Calculated properties

Within ωB97X-D3(BJ), the vapor-phase ligand metathesis of MoO2Cl2 with SiH2Cl2 giving MoH(O)2Cl and SiHCl3 is found to have a reaction entropy ΔSr (298 K, 1 bar) of 3.8 J/(mol K) and a ΣZPE(products) − ΣZPE(reactants) of -2.1 kJ/mol.
Within ωB97X-D3(BJ), the vapor-phase ligand metathesis of WF6 with AlH(CH3)2 giving WHF5 and Al(CH3)2F is found to have a reaction entropy ΔSr (298 K, 1 bar) of 40.2 J/(mol K) and a ΣZPE(products) − ΣZPE(reactants) of 3.7 kJ/mol.
the gas-phase oxidative addition IrCp + Si2H6 → Ir(SiH3)2Cp was studied in ωB97X-D3(BJ), where its reaction entropy ΔSr (298 K, 1 bar) equals -181.7 J/(mol K) and its ΣZPE(products) − ΣZPE(reactants) equals 9.6 kJ/mol.
Within ωB97X-D3(BJ), the gas-phase reaction Ru(C2H5)Cp(CO)2 + SiH(OSiH3)3 → RuHCp(CO)2 + Si(OSiH3)3(CH2CH3) (second reactant: a molecular model of a hydride; surface modeled: silica) is found to have a reaction entropy ΔSr (298 K, 1 bar) of 11.1 J/(mol K) and a ΣZPE(products) − ΣZPE(reactants) of -2.0 kJ/mol.
the gas-phase insertion PtCl2(CO)2 + SiCl2 → Pt(SiCl3)Cl(CO)2 was studied in ωB97X-D3(BJ), where its reaction entropy ΔSr (298 K, 1 bar) equals -170.6 J/(mol K) and its ΣZPE(products) − ΣZPE(reactants) equals 5.5 kJ/mol.
the gas-phase protolysis Al(N(CH3)2)3 + HCOOH → Al(N(CH3)2)2(HCOO) + HN(CH3)2 was studied in ωB97X-D3(BJ), where its reaction entropy ΔSr (298 K, 1 bar) equals 6.5 J/(mol K) and its ΣZPE(products) − ΣZPE(reactants) equals 2.6 kJ/mol.
Within ωB97X-D3(BJ), the gas-phase ligand exchange TiCpCl3 + AlH3 → TiHCpCl2 + AlH2Cl is found to have a reaction entropy ΔSr (298 K, 1 bar) of 5.3 J/(mol K) and a ΣZPE(products) − ΣZPE(reactants) of 3.9 kJ/mol.
the vapor-phase ligand metathesis of CuI with Si2H6 giving CuH and SiH3SiH2I was studied in ωB97X-D3(BJ), where its reaction entropy ΔSr (298 K, 1 bar) equals 6.1 J/(mol K) and its ΣZPE(products) − ΣZPE(reactants) equals -6.8 kJ/mol.
Within ωB97X-D3(BJ), the vapor-phase ligand metathesis of RhCl3 with Al(CH3)3 giving Rh(CH3)Cl2 and Al(CH3)2Cl (remark: a ground state's spin is unsure) is found to have a reaction entropy ΔSr (298 K, 1 bar) of 16.2 J/(mol K) and a ΣZPE(products) − ΣZPE(reactants) of 4.0 kJ/mol.
Within ωB97X-D3(BJ), the gas-phase abstraction pathway from MoOCl4 + SiCl3 to MoOCl3 + SiCl4 is found to have a reaction entropy ΔSr (298 K, 1 bar) of 7.4 J/(mol K) and a ΣZPE(products) − ΣZPE(reactants) of 0.8 kJ/mol.
Within ωB97X-D3(BJ), gas-phase HI activation by RhCl(CO) through oxidative addition to yield RhHClI(CO) is found to have a reaction entropy ΔSr (298 K, 1 bar) of -132.2 J/(mol K) and a ΣZPE(products) − ΣZPE(reactants) of 10.8 kJ/mol.
Within ωB97X-D3(BJ), the gas-phase ligand exchange TiCpCl3 + Si2H6 → TiHCpCl2 + SiH3SiH2Cl is found to have a reaction entropy ΔSr (298 K, 1 bar) of 7.1 J/(mol K) and a ΣZPE(products) − ΣZPE(reactants) of -0.2 kJ/mol.
the protonolysis reaction SiH2Cl2(g) + (CH3)2NNH2(g) → SiHCl2NHN(CH3)2(g) + H2(g) was studied in ωB97X-D3(BJ), where its reaction entropy ΔSr (298 K, 1 bar) equals -48.5 J/(mol K) and its ΣZPE(products) − ΣZPE(reactants) equals -20.9 kJ/mol.
Within ωB97X-D3(BJ), the vapor-phase ligand metathesis of InF3 with SiH2Cl2 giving InClF2 and SiH2ClF is found to have a reaction entropy ΔSr (298 K, 1 bar) of 12.0 J/(mol K) and a ΣZPE(products) − ΣZPE(reactants) of 1.5 kJ/mol.
Within ωB97X-D3(BJ), the gas-phase silylation Cu(Me-amd) + SiH4 → Cu(SiH3) + HMe-amd (HMe-amd: N,N'-dimethylacetamidine, Me-amd: N,N'-dimethylacetamidinate) is found to have a reaction entropy ΔSr (298 K, 1 bar) of 24.1 J/(mol K) and a ΣZPE(products) − ΣZPE(reactants) of 11.7 kJ/mol.
the gas-phase oxidative addition Ir(acac)(cod) + HCl → IrH(acac)(cod)Cl (acac: acetylacetonate, cod: 1,5-cyclooctadiene) was studied in ωB97X-D3(BJ), where its reaction entropy ΔSr (298 K, 1 bar) equals -150.9 J/(mol K) and its ΣZPE(products) − ΣZPE(reactants) equals 15.1 kJ/mol.